Compound & Space group & Functional & Remark & m$_e$* [m0] \\
\hline
orthorhombic IScTe & Pmmn & HISS & doubtful & 0.55 \\